Calculated properties

KLaSn₂O₆ (#123) by SevenNet-0+D3(BJ) (machine-learned potential) -> elastic tensor component C44 67.41 GPa, polycrystalline Poisson's ratio ν (Hill average) 0.275, longitudinal sound speed in the polycrystalline material 6.229 km s⁻¹, polycrystalline transverse sound velocity 3.470 km s⁻¹, elastic Debye temperature θ_D 482.2 K